DFT results

a-InGaZnO₄, O atom (bonded to 2 In and 1 Ga; 2.98 Å from the defect) at an O vacancy holding one H (charge -1; as H on metal; the missing O was bonded to 1 In, 1 Ga and 1 Zn; nearest metals In at 1.5 Å, Ga at 1.6 Å, Ga at 2.6 Å, Ga at 3.5 Å and Ga at 3.6 Å) | HSE06 on r2SCAN geometries (remark: such values missed their lab check; a learned potential made the glass; the structure isn't a minimum in HSE06; metals trap two of the electrons, and in HSE06 such forms are almost never as stable as charge +1) | ¹⁷O quadrupole coupling C_Q (eQV_zz/h) 5.93 MHz
CF₂ on the pristine trigonal α-quartz SiO₂ (0001) surface closed by siloxane bridges, not dissociated, surface concentration 0.70E14 cm-2 | ωB97M-V//r2SCAN+rVV10 (remark: not checked against measurements) | adsorption energy E_ads (negative = exothermic) -0.19 eV